Simulation summary

1. Rh3Cu2Sb (P-3m1): r²SCAN absorption of a small sphere in water (400 to 700 nm) 15 μm²/μm³, absorption of a small sphere in water (700 to 1350 nm) 5.1 μm²/μm³
2. TiAsSe (Immm): r²SCAN absorption of a small sphere in water (400 to 700 nm) 9.3 μm²/μm³, absorption of a small sphere in water (700 to 1350 nm) 3.7 μm²/μm³
3. chrome carbide (Pnma, no. 62): r²SCAN absorption of a small sphere in water (400 to 700 nm) 10 μm²/μm³, absorption of a small sphere in water (700 to 1350 nm) 3.4 μm²/μm³
4. Hf3Pd (Cmcm, no. 63): r²SCAN absorption of a small sphere in water (400 to 700 nm) 14 μm²/μm³, absorption of a small sphere in water (700 to 1350 nm) 4.1 μm²/μm³
5. ZrIn (P4/mmm): r²SCAN absorption of a small sphere in water (400 to 700 nm) 14 μm²/μm³, absorption of a small sphere in water (700 to 1350 nm) 6.8 μm²/μm³
6. AgPd5Sb (P4/mmm, no. 123): r²SCAN absorption of a small sphere in water (400 to 700 nm) 19 μm²/μm³, absorption of a small sphere in water (700 to 1350 nm) 5.5 μm²/μm³
7. CaIn2Sb2 (R-3m, no. 166): r2SCAN+rVV10 absorption of a small sphere in water (400 to 700 nm) 6.8 μm²/μm³, absorption of a small sphere in water (700 to 1350 nm) 1.1 μm²/μm³
8. Y2IrCu (Fm-3m): r²SCAN absorption of a small sphere in water (400 to 700 nm) 22 μm²/μm³, absorption of a small sphere in water (700 to 1350 nm) 8.6 μm²/μm³
9. Au2BaZn5 (Immm, no. 71): r²SCAN absorption of a small sphere in water (400 to 700 nm) 15 μm²/μm³, absorption of a small sphere in water (700 to 1350 nm) 3.7 μm²/μm³
10. CuMn2O6 (P-31m, no. 162): r2SCAN+U+rVV10 absorption of a small sphere in water (400 to 700 nm) 12 μm²/μm³, absorption of a small sphere in water (700 to 1350 nm) 11 μm²/μm³
11. IrPPt (P21/c, no. 14): r²SCAN absorption of a small sphere in water (400 to 700 nm) 10 μm²/μm³, absorption of a small sphere in water (700 to 1350 nm) 3.0 μm²/μm³
12. Pd3Zn4 (Immm, no. 71): r²SCAN absorption of a small sphere in water (400 to 700 nm) 26 μm²/μm³, absorption of a small sphere in water (700 to 1350 nm) 4.0 μm²/μm³
13. Al3Co4Ti (I4/mmm, no. 139): r²SCAN absorption of a small sphere in water (400 to 700 nm) 11 μm²/μm³, absorption of a small sphere in water (700 to 1350 nm) 6.3 μm²/μm³
14. Al3Ge2NiZr3 (P-62m, no. 189): r²SCAN absorption of a small sphere in water (400 to 700 nm) 11 μm²/μm³, absorption of a small sphere in water (700 to 1350 nm) 3.8 μm²/μm³
15. NPt2Ta3 (P4132, no. 213): r²SCAN absorption of a small sphere in water (400 to 700 nm) 13 μm²/μm³, absorption of a small sphere in water (700 to 1350 nm) 4.9 μm²/μm³
16. IrNi (C2/m, no. 12): r²SCAN absorption of a small sphere in water (400 to 700 nm) 8.5 μm²/μm³, absorption of a small sphere in water (700 to 1350 nm) 1.8 μm²/μm³
17. ScCu3 (Pmmn): r²SCAN absorption of a small sphere in water (400 to 700 nm) 20 μm²/μm³, absorption of a small sphere in water (700 to 1350 nm) 5.8 μm²/μm³
18. Fe4MoRu (F-43m, no. 216): r²SCAN absorption of a small sphere in water (400 to 700 nm) 9.7 μm²/μm³, absorption of a small sphere in water (700 to 1350 nm) 3.1 μm²/μm³
19. La2Ir2Te (P63/mmc): r2SCAN+rVV10 absorption of a small sphere in water (400 to 700 nm) 9.4 μm²/μm³, absorption of a small sphere in water (700 to 1350 nm) 3.0 μm²/μm³
20. Ir2La2Sn (C2/c, no. 15): r²SCAN absorption of a small sphere in water (400 to 700 nm) 13 μm²/μm³, absorption of a small sphere in water (700 to 1350 nm) 5.1 μm²/μm³
21. Al3La2Zn5 (Ibam, no. 72): r²SCAN absorption of a small sphere in water (400 to 700 nm) 14 μm²/μm³, absorption of a small sphere in water (700 to 1350 nm) 6.0 μm²/μm³
22. Mg14InAl (P4/mmm): r²SCAN absorption of a small sphere in water (400 to 700 nm) 5.2 μm²/μm³, absorption of a small sphere in water (700 to 1350 nm) 1.2 μm²/μm³
23. Sc3Ru3Ge2P (P-62m): r²SCAN absorption of a small sphere in water (400 to 700 nm) 11 μm²/μm³, absorption of a small sphere in water (700 to 1350 nm) 4.3 μm²/μm³
24. Hg2Li3Mg (P-3m1, no. 164): r²SCAN absorption of a small sphere in water (400 to 700 nm) 14 μm²/μm³, absorption of a small sphere in water (700 to 1350 nm) 3.1 μm²/μm³
25. Pd5PtSn4 (Immm, no. 71): r²SCAN absorption of a small sphere in water (400 to 700 nm) 18 μm²/μm³, absorption of a small sphere in water (700 to 1350 nm) 6.2 μm²/μm³
26. BiSc5Te4 (Immm, no. 71): r2SCAN+rVV10 absorption of a small sphere in water (400 to 700 nm) 16 μm²/μm³, absorption of a small sphere in water (700 to 1350 nm) 17 μm²/μm³
27. GeIr2Mg (Cmcm, no. 63): r²SCAN absorption of a small sphere in water (400 to 700 nm) 16 μm²/μm³, absorption of a small sphere in water (700 to 1350 nm) 5.6 μm²/μm³
28. Se4TcV (Cm, no. 8): r2SCAN+rVV10 absorption of a small sphere in water (400 to 700 nm) 7.9 μm²/μm³, absorption of a small sphere in water (700 to 1350 nm) 4.2 μm²/μm³
29. Sc4NiPt2Ag (R-3m): r²SCAN absorption of a small sphere in water (400 to 700 nm) 26 μm²/μm³, absorption of a small sphere in water (700 to 1350 nm) 7.8 μm²/μm³
30. Ho5Si3C (P63/mcm): r²SCAN absorption of a small sphere in water (400 to 700 nm) 15 μm²/μm³, absorption of a small sphere in water (700 to 1350 nm) 6.5 μm²/μm³
31. Mg2Pd4SbSn (R-3m, no. 166): r²SCAN absorption of a small sphere in water (400 to 700 nm) 22 μm²/μm³, absorption of a small sphere in water (700 to 1350 nm) 7.4 μm²/μm³
32. AsBa2Bi3Pd4 (P-4m2, no. 115): r2SCAN+rVV10 absorption of a small sphere in water (400 to 700 nm) 26 μm²/μm³, absorption of a small sphere in water (700 to 1350 nm) 7.0 μm²/μm³